[hybrid DFT (HSE06)] Rb2NpF7 [C2/c]: computed band gap = 3.32 eV